According to DD-PBE0, N on O's site in amorphous InGaZnO4 (cooled at 270 K/ps) (at an O site originally bonded to Ga at 1.83 Å, Ga at 1.99 Å, In at 2.21 Å, In at 2.45 Å) (remark: a learned potential made the glass; not checked against measurements, and a related check on crystals missed; a single hole may be bound too weakly; one site in one model; may include the glass's own relaxation) has a transition level ε(+/0) measured down from the CBM of 1.46 eV, a transition level ε(0/-) measured down from the CBM of 1.51 eV, a transition level ε(+/0) measured from the VBM of 1.84 eV and a transition level ε(0/-) measured from the VBM of 1.79 eV.